formula & case & functional & remark & result \\
\hline
TiN(111) ending in a complete oxygen layer at the would-be nitrogen sites, with every third O atom bonded to H & reaction O-H* + MoO2Cl2 → O-MoO2Cl* + HCl at a full inhibitor layer of trimethoxy(propyl)silane (bound by Si(nPr)(OMe)3 + H* → SiC5H13O2* + CH4O; 1.8 per nm²), cell footprint 1.62 nm², gas pressure set to 10 Pa & transition-state theory on optB88-vdW//r2SCAN+rVV10 & not checked against measurements; from a constrained structure, not a true saddle; other bonds change too; the products lie above the transition state; with estimated vibrations & log10 of the reaction probability per collision (400 °C) -2.6 \\
gas-phase ligand-exchange reaction PtF6 + AlCl3 → PtClF5 + AlCl2F & - & transition-state theory with Eckart tunneling on ωB97M-V//ωB97X-D3(BJ) & not checked against measurements; in ωB97M-V at 300 °C it's limited by collisions, so only an upper bound; overstated, as the saddle lies below the reactants; the pair may be trapped as a complex; strong spin-orbit coupling is left out & log10 of the reaction probability per collision (100 °C, high-pressure limit) 0.0; log10 of the reaction probability per collision (200 °C, high-pressure limit) 0.0; log10 of the reaction probability per collision (300 °C, high-pressure limit) 0.0; log10 of the reaction probability per collision (400 °C, high-pressure limit) 0.0 \\
hydroxylated monoclinic ZrO2(-111), with 4.5 bridging OH per nm² & reaction O-H* + MoOCl4 → O-MoOCl3* + HCl, 1.33 nm² cell, gas at 10 Pa & transition-state theory on optB88-vdW//r2SCAN+rVV10 & r2SCAN+rVV10 missed its lab check on sticking probabilities; a lower path may exist & log10 of the reaction probability per collision (250 °C) 0.0 \\
amorphous Si$_{3}$N$_{4}$ surface with 4.3 NH$_{2}$ nm⁻² and 4.3 NH nm⁻² & reaction [C4H10O3Si]H* + HfCl4 → [C4H10O3Si]HfCl3* + HCl at a full inhibitor layer of butyltrihydroxysilane (bound by Si(nBu)(OH)3 + NH2* → SiC4H11O3* + NH3; 3.4 per nm²), less one molecule per cell,, cell footprint 1.16 nm², gas pressure set to 10 Pa & transition-state theory on r2SCAN+rVV10 & not checked against measurements; its edge-sharing tetrahedra may be unusually reactive; no saddle was found; one patch of a glass that a learned potential made; the products lie above the transition state; the reference layer relaxed to a lower form; the slab has a lower form; with estimated vibrations & log10 of the reaction probability per collision (250 °C) 0.0 \\